Relaxed structures from a DFT study of these cases:
- an O vacancy with 2 Al in place of 2 Hf beside it near the interface of amorphous HfO2 on amorphous SiO2
- an O vacancy near the interface of amorphous HfO2 on amorphous SiO2

They can include metastable forms and reference structures, such as a clean host or a free molecule. Learned potentials proposed many of the starting structures, and made any amorphous part.

A periodic cell (Al2Hf38O149Si35), relaxed in r2SCAN:
224
Lattice="11 0 0 0 11 0 0 0 24.3671" pbc="T T T"
O 7.022 3.638 0.08
Si 8.01 2.339 0.18
Hf 8.086 7.32 0.152
Hf 3.318 10.761 0.206
O 1.234 3.24 0.534
O 0.755 8.716 0.451
O 7.056 1.213 0.928
Hf 4.373 7.631 0.865
O 9.341 2.771 1.041
Hf 10.643 4.611 1.141
O 1.637 0.267 1.227
O 6.299 7.993 1.239
Hf 10.84 10.343 1.287
O 8.764 5.749 1.405
O 9.085 8.668 1.422
Hf 7.317 10.046 1.504
O 4.028 0.865 1.832
O 3.423 9.261 1.898
O 9.08 0.123 1.985
Hf 2.275 2.104 2.045
O 0.664 5.917 2.279
O 4.248 3.365 2.443
O 3.52 6.694 2.434
Hf 5.721 1.94 2.619
O 0.258 1.502 2.914
O 0.304 9.129 2.94
O 5.903 10.752 2.923
O 7.446 2.978 2.962
Hf 9.309 1.876 3.097
O 9.886 4.108 3.204
Hf 7.952 4.973 3.167
Hf 1.762 7.672 3.213
O 7.644 9.142 3.34
O 1.645 3.53 3.355
Hf 9.445 8.299 3.455
Hf 3.836 10.457 3.513
Hf 4.08 5.058 3.618
O 6.039 5.474 3.601
O 2.645 1.022 3.908
O 8.487 6.643 4.209
Hf 0.448 5.035 4.292
O 8.298 0.585 4.41
O 5.417 1.638 4.55
O 0.08 7.179 4.475
O 2.891 8.756 4.471
O 2.285 5.99 4.568
Hf 1.175 2.018 4.931
Hf 6.798 10.08 4.893
O 10.07 2.331 5.171
O 3.906 3.832 5.239
O 4.801 10.171 5.265
O 7.717 4.425 5.384
O 9.37 9.097 5.384
O 0.373 0.159 5.519
O 6.268 8.144 5.47
O 4.553 6.248 5.566
O 1.325 3.887 5.785
Hf 6.655 6.19 5.773
O 10.254 5.32 5.976
Hf 9.353 0.347 6.117
Hf 4.258 8.296 6.143
Hf 4.47 2.133 6.217
Hf 10.059 7.374 6.287
Hf 9.143 3.646 6.492
Hf 2.836 5.157 6.527
O 2.39 1.47 6.6
O 7.483 10.587 6.749
O 8.243 6.851 7.027
O 8.489 1.85 7.173
O 0.547 8.365 7.222
Hf 1.302 10.552 7.167
O 2.94 9.496 7.252
O 5.974 2.82 7.35
O 3.324 6.906 7.596
O 4.803 0.642 7.677
O 3.513 3.649 7.779
O 6.088 5.714 7.826
O 1.249 5.646 7.928
O 5.162 8.689 7.938
O 10.407 10.806 7.912
O 0.351 2.938 8.108
Hf 6.85 0.985 8.218
O 9.044 4.288 8.399
Hf 2.201 2.356 8.726
Hf 1.656 7.518 8.738
O 2.128 0.334 8.916
Hf 7.871 6.028 8.901
Hf 4.098 10.214 8.913
Hf 5.267 3.812 9.138
Hf 0.013 4.596 9.182
O 9.906 6.572 9.243
Hf 4.876 7.197 9.371
O 6.16 10.438 9.509
O 8.577 0.974 9.656
O 3.188 8.385 9.701
O 6.379 2.208 9.792
O 6.909 7.512 9.833
O 4.358 5.416 9.944
O 0.459 8.974 9.863
Hf 10.19 10.746 9.893
O 3.864 2.413 10.045
O 7.062 4.562 10.067
O 1.506 3.583 10.273
Hf 8.161 2.861 10.509
O 1.126 6.3 10.563
O 9.064 9.242 10.735
O 9.969 3.804 10.875
Hf 10.375 7.603 10.895
Hf 7.028 9.361 10.92
O 0.039 1.046 11.033
O 5.06 8.489 11.247
O 3.857 10.786 11.152
Al 3.969 1.558 11.587
Hf 0.451 2.795 11.806
O 8.88 6.652 11.882
Si 4.104 9.489 12.123
O 7.176 10.9 12.114
Al 1.634 6.03 12.3
O 2.428 1.909 12.432
O 7.83 2.423 12.354
O 5.298 1.733 12.665
O 0.464 7.348 12.708
Si 6.819 1.265 12.905
O 7.147 8.267 12.936
O 2.771 8.966 12.899
O 0.783 4.61 13.064
O 3.091 6.19 13.216
Si 8.273 7.119 13.274
O 5.075 9.872 13.393
O 0.327 2.239 13.77
Si 1.738 1.48 13.87
O 1.47 10.909 13.946
O 7.588 5.959 14.144
Si 6.042 8.776 14.081
O 9.401 7.896 14.173
Si 10.96 7.495 14.269
Si 2.115 9.497 14.307
O 5.204 7.438 14.353
O 7.184 1.011 14.483
O 9.45 4.174 14.482
Si 4.111 6.224 14.45
Si 0.044 4.516 14.579
O 4.822 4.763 14.632
O 0.905 8.611 14.898
O 2.713 1.929 15.035
O 0.181 6.099 14.999
Si 8.198 4.904 15.216
O 6.952 9.467 15.222
O 3.189 9.593 15.504
Si 7.509 10.966 15.649
O 7.024 3.929 15.74
O 0.617 3.83 15.915
Si 5.415 3.99 15.944
O 3.453 6.539 15.919
O 9.072 0.009 16.138
O 4.88 2.49 16.208
Si 3.384 1.976 16.491
O 8.762 5.746 16.475
O 0.271 1.358 16.864
O 6.693 0.329 16.997
Si 3.353 9.972 17.065
O 3.285 0.558 17.226
Si 0.855 2.867 17.183
O 4.86 4.771 17.262
Si 4.283 6.286 17.298
Si 9.909 0.622 17.397
O 2.453 2.915 17.421
O 5.654 7.141 17.422
O 4.816 9.58 17.567
O 2.357 9.161 18.038
Si 8.927 5.753 18.072
Si 6.136 10.312 18.1
O 9.071 1.761 18.211
O 7.121 9.067 18.429
O 10.327 6.441 18.479
O 3.311 6.684 18.516
O 10.239 10.497 18.52
O 0.142 3.343 18.556
O 8.711 4.273 18.654
Si 6.568 7.563 18.685
O 7.823 6.616 18.812
Si 9.63 3.031 19.056
Si 2.62 8.01 19.161
O 5.885 0.133 19.457
O 1.222 7.61 19.768
Si 10.693 7.184 19.869
O 5.812 7.37 20.091
Si 9.826 10.149 20.059
O 9.852 8.539 20.186
O 3.545 8.545 20.398
O 8.348 10.693 20.422
Si 6.925 0.413 20.653
O 9.565 2.801 20.662
O 7.099 2.004 20.789
O 10.487 6.125 21.084
O 10.852 10.88 21.097
Si 4.653 7.631 21.171
Si 8.254 2.776 21.616
O 3.916 6.274 21.656
O 7.736 4.257 21.985
O 6.244 10.865 22.004
O 5.384 8.403 22.415
O 0.988 1.857 22.537
Si 0.407 0.32 22.554
Si 10.693 6.551 22.641
O 1.065 7.477 22.565
O 2.579 4.111 22.747
O 5.17 4.226 22.691
Si 3.849 5.156 22.849
O 1.712 10.276 22.859
O 8.486 1.983 23.024
O 9.449 7.42 23.132
Si 6.144 9.683 23.068
Si 6.667 4.597 23.167
Si 1.973 2.78 23.464
Si 1.59 8.686 23.466
O 6.8 6.123 23.588
O 10.83 5.314 23.682
O 10.438 0.03 23.787
O 3.172 8.656 23.841
O 7.546 9.333 23.796
O 3.118 1.77 24.031
O 3.904 5.969 24.237
O 5.287 10.211 24.356

A periodic cell (Al2Hf38O149Si35), relaxed in r2SCAN:
224
Lattice="11 0 0 0 11 0 0 0 24.3671" pbc="T T T"
Si 7.943 2.318 0.237
O 6.931 3.608 0.171
Hf 8.026 7.3 0.194
Hf 3.247 10.71 0.236
O 0.669 8.649 0.454
O 1.158 3.222 0.576
Hf 4.33 7.602 0.904
O 7.004 1.167 0.969
O 9.279 2.757 1.085
Hf 10.602 4.605 1.166
O 1.569 0.209 1.27
O 6.25 7.996 1.333
Hf 10.778 10.266 1.313
O 8.721 5.706 1.413
O 9.019 8.633 1.482
Hf 7.28 10.006 1.557
O 4.01 0.81 1.837
O 3.359 9.216 1.937
O 9.051 0.105 2.03
Hf 2.253 2.066 2.045
O 0.624 5.906 2.327
O 4.218 3.315 2.478
O 3.491 6.664 2.479
Hf 5.684 1.902 2.668
O 0.238 1.535 2.954
O 7.41 2.925 3.012
O 0.262 9.062 2.977
O 5.878 10.734 2.98
Hf 9.294 1.861 3.134
O 9.854 4.09 3.23
Hf 7.902 4.927 3.152
Hf 1.739 7.634 3.269
O 1.678 3.525 3.378
O 7.647 9.175 3.427
Hf 3.81 10.421 3.538
Hf 4.035 5.012 3.649
O 5.994 5.423 3.594
Hf 9.411 8.258 3.566
O 2.603 0.969 3.862
O 8.378 6.6 4.204
Hf 0.431 5 4.325
O 8.313 0.583 4.485
O 2.88 8.723 4.53
O 5.385 1.619 4.622
O 2.277 5.963 4.613
O 0.066 7.136 4.566
Hf 1.177 2.013 4.923
Hf 6.787 10.109 4.97
O 10.062 2.346 5.248
O 3.894 3.829 5.311
O 4.775 10.145 5.305
O 7.632 4.381 5.428
O 0.37 0.148 5.509
O 6.279 8.152 5.505
O 9.379 9.014 5.483
O 4.576 6.234 5.599
O 1.313 3.859 5.82
Hf 6.679 6.195 5.764
O 10.184 5.26 5.942
Hf 9.389 0.351 6.171
Hf 4.279 8.27 6.152
Hf 4.456 2.148 6.295
Hf 10.165 7.318 6.435
O 2.465 1.41 6.479
Hf 9.085 3.677 6.532
Hf 2.815 5.124 6.592
O 7.538 10.599 6.814
O 8.258 6.785 7.044
Hf 1.416 10.652 7.136
O 0.535 8.601 7.176
O 8.541 1.858 7.27
O 5.976 2.898 7.444
O 2.929 9.384 7.362
O 4.936 0.637 7.677
O 1.097 5.957 7.655
O 3.441 6.847 7.677
O 3.483 3.671 7.937
O 5.237 8.734 7.937
O 10.588 0.054 7.978
O 6.074 5.763 8
Hf 6.903 1.041 8.266
O 0.657 3.227 8.312
O 9.161 4.361 8.463
Hf 1.793 7.774 8.569
O 2.413 0.388 8.854
Hf 7.985 6.106 8.979
Hf 4.215 10.25 8.984
Hf 2.213 2.38 9.174
Hf 5.359 3.871 9.183
Hf 0.133 4.867 9.222
O 9.994 6.755 9.155
Hf 5.016 7.275 9.332
O 6.308 10.522 9.551
O 3.336 8.448 9.731
O 8.846 1.162 9.847
O 6.524 2.303 9.824
O 7.037 7.655 9.758
O 0.659 9.181 9.822
Hf 10.493 0.001 9.937
O 4.206 5.523 10.116
O 4.015 2.529 10.227
O 7.092 4.675 10.154
O 1.363 6.492 10.247
O 0.701 1.495 10.51
Hf 8.282 2.993 10.604
O 1.79 4.064 10.616
O 9.312 9.442 10.775
O 10.125 3.923 10.905
Hf 10.597 7.768 10.874
Hf 7.26 9.429 10.934
Al 2.729 5.581 11.138
O 5.239 8.564 11.169
O 3.962 10.83 11.213
Al 4.12 1.587 11.731
O 8.944 6.762 11.651
Hf 0.573 3.011 12.001
Si 4.237 9.465 12.096
O 7.305 10.946 12.142
O 7.963 2.471 12.438
O 2.589 2.045 12.502
O 0.489 7.33 12.571
O 5.455 1.756 12.779
O 3.304 5.956 12.753
O 2.961 8.762 12.826
O 7.25 8.255 12.867
Si 6.976 1.281 12.986
Si 8.385 7.076 13.118
O 0.279 1.569 13.371
O 5.178 9.823 13.393
O 0.837 4.237 13.523
Si 1.814 1.377 13.797
O 7.704 5.845 13.909
Si 6.118 8.667 14.026
O 2.232 10.864 13.966
Si 4.159 6.076 14.11
O 5.28 7.295 14.139
Si 0.06 7.479 14.111
O 9.467 7.82 14.073
Si 2.368 9.307 14.257
O 4.85 4.623 14.376
O 7.307 0.935 14.545
O 9.495 4.133 14.678
O 0.947 8.696 14.688
Si 0.057 4.592 14.881
O 2.325 2.189 15.077
O 0.231 6.193 15.059
Si 8.154 4.891 15.155
O 6.989 9.339 15.214
O 3.401 6.398 15.543
O 3.347 9.155 15.54
O 6.964 3.898 15.628
Si 7.516 10.838 15.693
Si 5.345 3.917 15.755
O 4.749 2.432 16.023
O 0.503 3.931 16.277
O 9.046 10.896 16.261
Si 3.25 1.952 16.377
O 8.564 5.828 16.41
O 3.18 0.419 16.81
O 0.203 1.333 16.941
O 6.603 0.191 16.981
O 4.747 4.752 17.023
Si 4.143 6.262 16.999
Si 3.302 9.848 17.004
O 5.484 7.155 17.244
Si 0.839 2.796 17.366
Si 9.876 0.558 17.493
O 2.45 2.744 17.545
O 4.665 9.592 17.789
Si 8.761 5.714 18.002
O 2.2 9.162 17.969
O 3.128 6.678 18.187
Si 6.076 10.238 18.156
O 9.033 1.669 18.343
O 7.009 8.938 18.437
O 8.761 4.191 18.498
O 10.083 6.496 18.471
Si 6.367 7.446 18.579
O 10.23 10.423 18.597
O 7.531 6.385 18.743
O 0.173 3.172 18.793
Si 2.481 7.936 19.008
Si 9.599 2.983 19.123
O 5.908 0.112 19.488
O 1.115 7.466 19.644
Si 10.577 7.136 19.864
O 5.591 7.235 19.972
Si 9.793 10.108 20.129
O 3.379 8.421 20.292
O 9.808 8.503 20.289
O 8.321 10.667 20.491
Si 6.905 0.401 20.707
O 9.453 2.883 20.733
O 7.034 1.998 20.846
O 10.408 6.071 21.085
Si 4.51 7.576 21.101
O 10.819 10.854 21.149
Si 8.154 2.802 21.684
O 3.806 6.239 21.689
O 7.622 4.27 22.083
O 6.211 10.862 22.057
O 5.296 8.403 22.286
O 0.974 7.474 22.537
Si 0.352 0.29 22.607
O 0.921 1.828 22.588
Si 10.624 6.512 22.636
O 2.491 4.084 22.783
O 5.072 4.205 22.773
Si 3.75 5.14 22.894
O 1.662 10.249 22.914
O 8.411 1.99 23.077
O 9.358 7.344 23.148
Si 6.063 9.623 23.051
Si 6.556 4.585 23.272
Si 1.894 2.761 23.509
Si 1.524 8.639 23.482
O 10.803 5.299 23.703
O 6.661 6.11 23.721
O 7.454 9.258 23.809
O 10.372 10.989 23.828
O 3.099 8.598 23.875
O 3.03 1.756 24.113
O 3.796 5.953 24.281
O 5.191 10.112 24.346

A periodic cell (Al2Hf38O149Si35, charge +1, net moment 1 μB), relaxed in r2SCAN:
224
Lattice="11 0 0 0 11 0 0 0 24.3671" pbc="T T T"
O 6.995 3.689 0.128
Hf 8.041 7.348 0.145
Si 7.977 2.387 0.211
Hf 3.267 10.753 0.239
O 0.729 8.672 0.435
O 1.19 3.254 0.591
Hf 4.349 7.624 0.894
O 7.026 1.256 0.972
O 9.31 2.821 1.08
Hf 10.642 4.659 1.151
Hf 10.784 10.288 1.233
O 1.574 0.249 1.277
O 6.264 8.029 1.272
O 9.061 8.721 1.393
O 8.754 5.839 1.495
Hf 7.283 10.075 1.478
O 3.982 0.866 1.885
O 3.344 9.237 1.934
O 9.077 0.159 1.964
Hf 2.227 2.083 2.078
O 0.721 5.897 2.296
O 4.282 3.383 2.517
O 3.534 6.701 2.495
Hf 5.713 1.952 2.693
O 0.274 9.124 2.935
O 5.853 10.767 2.932
O 0.268 1.554 3
O 7.429 3.026 3.01
Hf 9.318 1.911 3.078
O 9.894 4.149 3.234
Hf 7.965 4.99 3.214
Hf 1.753 7.682 3.232
O 7.619 9.159 3.312
O 1.7 3.528 3.436
Hf 9.422 8.3 3.425
Hf 3.764 10.447 3.532
Hf 4.1 5.071 3.662
O 6.06 5.521 3.669
O 2.623 1.015 3.97
Hf 0.493 5.022 4.318
O 8.432 6.683 4.344
O 8.257 0.624 4.358
O 0.035 7.147 4.424
O 2.833 8.761 4.549
O 2.303 6 4.625
O 5.468 1.662 4.659
Hf 6.745 10.135 4.822
Hf 1.205 2.034 5.005
O 10.091 2.36 5.2
O 4.007 3.887 5.341
O 9.374 9.124 5.323
O 4.752 10.196 5.262
O 7.694 4.443 5.496
O 6.259 8.218 5.498
O 4.585 6.33 5.615
O 0.393 0.213 5.727
Hf 6.669 6.262 5.751
O 1.373 3.887 5.866
Hf 9.327 0.386 6.04
O 10.273 5.322 5.972
Hf 9.976 7.345 6.235
Hf 4.258 8.391 6.194
Hf 4.545 2.182 6.339
Hf 9.168 3.683 6.559
Hf 2.889 5.214 6.564
O 2.521 1.614 6.689
O 7.421 10.633 6.681
O 8.505 1.863 7.142
O 8.216 6.817 7.109
O 0.529 8.258 7.12
Hf 0.959 10.278 7.359
O 2.829 9.6 7.518
O 4.913 0.575 7.615
O 3.44 6.972 7.628
O 6.057 2.787 7.658
O 3.59 3.734 7.92
O 1.342 5.723 7.886
O 9.924 10.534 7.861
O 6.06 5.783 8.049
O 5.215 8.789 7.962
Hf 6.909 0.881 8.138
O 0.302 3.123 8.286
O 9.156 4.38 8.442
Hf 2.078 2.367 8.551
Hf 1.802 7.63 8.685
O 1.07 0.586 8.899
Hf 8.011 6.045 9.014
Hf 5.357 4.053 9.144
Hf 4.185 10.325 9.077
O 10 6.669 9.234
Hf 0.111 4.842 9.283
Hf 5.02 7.334 9.349
O 8.348 1.147 9.623
O 0.563 9.132 9.636
O 6.207 10.512 9.603
O 3.387 1.296 9.72
O 7.042 7.602 9.786
O 3.326 8.445 9.765
Hf 10.2 10.995 9.801
O 7.187 4.332 10.042
O 4.175 5.552 10.076
O 5.008 2.549 10.424
O 1.354 6.463 10.387
O 1.84 3.92 10.453
Hf 8.598 2.862 10.708
O 9.242 9.434 10.745
Hf 10.566 7.786 10.898
O 10.4 1.601 10.976
O 10.164 4.128 11.012
Hf 7.194 9.369 11.007
Al 2.72 5.463 11.154
O 5.241 8.392 11.254
O 3.948 10.603 11.29
Al 4.108 1.429 11.536
O 8.953 6.786 11.697
Hf 0.637 2.924 11.98
O 7.284 10.916 12.133
Si 4.237 9.29 12.197
O 2.557 1.924 12.307
O 7.765 2.447 12.379
O 0.46 7.556 12.604
O 3.37 5.824 12.744
O 5.291 1.533 12.827
O 7.276 8.244 12.925
Si 6.85 1.219 12.994
O 2.982 8.601 12.961
Si 8.411 7.072 13.181
O 0.85 4.297 13.362
O 5.2 9.725 13.445
O 0.418 1.656 13.524
Si 1.963 1.351 13.767
O 7.723 5.826 13.929
O 2.296 10.812 13.931
Si 4.197 5.989 14.124
Si 6.141 8.598 14.107
O 5.326 7.209 14.168
Si 0.068 7.538 14.166
O 9.464 7.811 14.166
Si 2.392 9.273 14.34
O 4.908 4.556 14.43
O 7.283 0.892 14.529
O 9.541 4.125 14.588
Si 0.105 4.587 14.763
O 0.959 8.715 14.815
O 2.646 2.196 14.936
O 0.296 6.179 14.986
Si 8.224 4.866 15.151
O 7.012 9.301 15.274
O 3.413 6.348 15.533
O 3.389 9.137 15.607
O 7.051 3.887 15.674
Si 7.528 10.824 15.699
Si 5.435 3.913 15.83
O 0.595 3.873 16.113
O 4.892 2.427 16.169
O 9.066 10.91 16.235
Si 3.365 1.954 16.358
O 8.688 5.794 16.389
O 3.196 0.429 16.793
O 0.25 1.326 16.893
O 6.624 0.2 16.983
Si 4.165 6.28 16.992
O 4.833 4.798 17.06
Si 3.325 9.87 17.052
O 5.47 7.233 17.221
Si 0.884 2.799 17.273
Si 9.915 0.571 17.455
O 2.491 2.762 17.456
O 4.672 9.645 17.87
Si 8.79 5.724 17.992
O 2.206 9.19 18
O 3.143 6.697 18.176
Si 6.105 10.271 18.177
O 9.089 1.697 18.305
O 7.033 8.966 18.448
O 8.777 4.22 18.54
O 10.088 6.533 18.477
Si 6.375 7.479 18.552
O 10.255 10.439 18.568
O 0.212 3.232 18.683
O 7.519 6.395 18.657
Si 2.499 7.946 19.01
Si 9.659 3.007 19.086
O 5.969 0.166 19.495
O 1.145 7.454 19.652
Si 10.601 7.163 19.862
O 5.624 7.254 19.962
Si 9.844 10.142 20.107
O 3.399 8.438 20.291
O 9.857 8.541 20.295
O 8.384 10.708 20.508
Si 6.971 0.454 20.704
O 9.555 2.885 20.706
O 7.115 2.048 20.828
O 10.422 6.101 21.087
Si 4.544 7.611 21.087
O 10.904 10.893 21.099
Si 8.25 2.839 21.652
O 3.847 6.284 21.705
O 7.711 4.311 22.035
O 6.256 10.94 22.056
O 5.321 8.47 22.262
O 1.025 7.502 22.52
Si 0.413 0.331 22.56
O 0.973 1.87 22.585
Si 10.659 6.562 22.623
O 5.135 4.239 22.724
O 2.544 4.12 22.806
Si 3.812 5.166 22.886
O 1.719 10.289 22.91
Si 6.076 9.691 23.024
O 8.476 2.043 23.068
O 9.412 7.415 23.145
Si 6.623 4.628 23.2
Si 1.939 2.796 23.518
Si 1.579 8.669 23.456
O 6.73 6.158 23.632
O 10.818 5.35 23.702
O 10.411 0.017 23.763
O 7.47 9.315 23.783
O 3.152 8.633 23.861
O 3.063 1.784 24.128
O 3.875 5.962 24.289
O 5.226 10.199 24.34

A periodic cell (Al2Hf38O149Si35, charge +2), relaxed in r2SCAN:
224
Lattice="11 0 0 0 11 0 0 0 24.3671" pbc="T T T"
Hf 8.04 7.348 0.127
Si 7.978 2.376 0.218
O 6.987 3.674 0.157
Hf 3.257 10.736 0.248
O 0.73 8.648 0.438
O 1.188 3.261 0.592
Hf 4.352 7.609 0.894
O 7.035 1.236 0.986
O 9.313 2.818 1.087
Hf 10.65 4.665 1.145
Hf 10.787 10.262 1.227
O 1.572 0.238 1.314
O 6.266 8.031 1.294
O 8.756 5.803 1.439
O 9.053 8.698 1.414
Hf 7.285 10.055 1.489
O 3.988 0.844 1.886
O 9.099 0.149 1.983
O 3.329 9.213 1.957
Hf 2.252 2.098 2.058
O 0.689 5.935 2.322
O 4.28 3.349 2.497
O 3.526 6.681 2.495
Hf 5.722 1.928 2.682
O 0.272 9.11 2.947
O 5.853 10.756 2.947
O 0.292 1.617 3.007
O 7.435 2.998 3.011
Hf 9.324 1.908 3.074
Hf 7.951 4.971 3.132
O 9.885 4.161 3.238
Hf 1.763 7.689 3.231
O 7.635 9.179 3.343
O 1.744 3.583 3.418
Hf 9.424 8.295 3.453
Hf 3.766 10.445 3.536
Hf 4.065 5.032 3.638
O 6.038 5.478 3.636
O 2.666 1.049 3.989
Hf 0.469 5.049 4.323
O 8.387 6.657 4.265
O 8.269 0.622 4.376
O 0.038 7.167 4.487
O 2.298 6.009 4.634
O 2.846 8.757 4.57
O 5.497 1.652 4.67
Hf 6.752 10.154 4.842
Hf 1.197 2.065 4.954
O 10.081 2.373 5.207
O 3.985 3.865 5.341
O 4.751 10.207 5.282
O 9.365 9.096 5.373
O 7.666 4.43 5.503
O 6.263 8.234 5.502
O 0.392 0.215 5.607
O 4.599 6.319 5.609
Hf 6.688 6.265 5.653
O 1.363 3.893 5.86
Hf 9.35 0.399 6.046
O 10.249 5.337 5.983
Hf 4.274 8.378 6.189
Hf 4.515 2.145 6.306
Hf 10.035 7.382 6.308
Hf 9.151 3.697 6.545
Hf 2.879 5.231 6.543
O 2.448 1.537 6.715
O 7.463 10.617 6.719
O 8.498 1.873 7.144
O 8.207 6.804 7.092
O 0.555 8.416 7.138
Hf 1.121 10.455 7.263
O 2.885 9.564 7.499
O 4.895 0.574 7.639
O 6.02 2.775 7.63
O 3.455 6.96 7.649
O 1.293 5.799 7.824
O 3.558 3.729 7.905
O 10.127 10.684 7.866
O 5.232 8.786 7.994
Hf 6.929 0.888 8.14
O 6.037 5.758 8.07
O 0.295 3.143 8.254
O 9.139 4.367 8.468
Hf 2.047 2.422 8.566
Hf 1.794 7.697 8.655
O 1.348 0.557 8.986
Hf 8.002 6.047 8.981
Hf 5.361 4.089 9.066
Hf 4.23 10.292 9.066
O 9.988 6.701 9.186
Hf 0.105 4.88 9.253
Hf 5 7.323 9.373
O 8.379 1.102 9.614
O 6.216 10.527 9.611
O 0.584 9.143 9.745
O 3.595 1.559 9.783
O 7.026 7.574 9.798
O 3.315 8.454 9.772
Hf 10.32 10.937 9.825
O 7.13 4.224 10.021
O 4.178 5.523 10.085
O 4.747 2.371 10.283
O 1.342 6.462 10.347
O 1.839 3.926 10.427
Hf 8.652 2.838 10.638
O 9.249 9.424 10.727
O 10.49 1.614 10.893
Hf 10.57 7.756 10.917
O 10.186 4.145 10.985
Hf 7.214 9.369 11.004
Al 2.708 5.481 11.145
O 5.226 8.432 11.23
O 3.922 10.646 11.29
Al 4.114 1.395 11.739
O 8.932 6.773 11.678
Hf 0.637 2.961 11.987
O 7.295 10.907 12.137
Si 4.218 9.309 12.188
O 7.867 2.422 12.335
O 2.554 1.947 12.366
O 0.465 7.48 12.612
O 3.352 5.845 12.732
O 5.393 1.614 12.851
O 7.259 8.241 12.903
O 2.96 8.628 12.944
Si 6.944 1.232 13
Si 8.391 7.061 13.166
O 0.842 4.302 13.391
O 5.189 9.748 13.427
O 0.365 1.66 13.497
Si 1.895 1.358 13.807
O 7.701 5.824 13.92
O 2.263 10.824 13.924
Si 4.179 6.006 14.117
O 5.302 7.232 14.144
O 9.452 7.807 14.135
Si 6.13 8.614 14.092
Si 0.054 7.52 14.171
Si 2.369 9.281 14.336
O 4.885 4.567 14.409
O 7.365 0.902 14.528
O 9.526 4.131 14.59
Si 0.085 4.59 14.793
O 0.934 8.719 14.791
O 2.573 2.198 14.975
O 0.273 6.182 15.022
Si 8.2 4.865 15.149
O 7.014 9.313 15.246
O 3.404 6.362 15.529
O 7.026 3.876 15.646
O 3.37 9.152 15.596
Si 7.555 10.821 15.702
Si 5.411 3.913 15.808
O 4.86 2.426 16.134
O 0.569 3.87 16.139
O 9.084 10.883 16.255
Si 3.34 1.959 16.378
O 8.652 5.792 16.389
O 3.182 0.431 16.802
O 0.252 1.322 16.911
O 6.628 0.202 16.966
O 4.814 4.793 17.042
Si 4.157 6.28 16.991
Si 3.321 9.871 17.052
O 5.467 7.226 17.217
Si 0.874 2.799 17.301
Si 9.923 0.558 17.476
O 2.482 2.771 17.484
O 4.678 9.646 17.849
Si 8.77 5.712 17.993
O 2.209 9.186 18
O 3.139 6.692 18.178
Si 6.112 10.271 18.162
O 9.086 1.679 18.32
O 7.039 8.963 18.424
O 8.759 4.202 18.527
O 10.073 6.516 18.472
Si 6.373 7.48 18.547
O 10.265 10.426 18.585
O 0.198 3.228 18.707
O 7.505 6.384 18.668
Si 2.492 7.94 19.012
Si 9.643 2.999 19.095
O 5.977 0.159 19.484
O 1.13 7.454 19.64
Si 10.589 7.151 19.853
O 5.623 7.279 19.961
Si 9.839 10.125 20.119
O 3.384 8.428 20.302
O 9.839 8.523 20.299
O 8.383 10.702 20.521
Si 6.966 0.445 20.704
O 9.537 2.886 20.715
O 7.101 2.04 20.842
O 10.424 6.087 21.082
Si 4.54 7.607 21.089
O 10.904 10.867 21.114
Si 8.235 2.833 21.662
O 3.858 6.27 21.704
O 7.702 4.303 22.064
O 6.243 10.926 22.052
O 5.311 8.456 22.28
O 1.028 7.5 22.51
Si 0.411 0.32 22.565
O 0.972 1.859 22.589
Si 10.667 6.554 22.611
O 5.127 4.22 22.749
O 2.541 4.11 22.802
Si 3.808 5.157 22.886
O 1.72 10.283 22.93
Si 6.066 9.684 23.028
O 8.469 2.032 23.078
O 9.416 7.403 23.141
Si 6.612 4.615 23.225
Si 1.932 2.793 23.517
Si 1.581 8.656 23.457
O 10.84 5.352 23.701
O 6.71 6.146 23.663
O 10.412 0.009 23.773
O 7.463 9.311 23.791
O 3.151 8.623 23.877
O 3.045 1.783 24.16
O 3.862 5.954 24.292
O 5.217 10.19 24.349
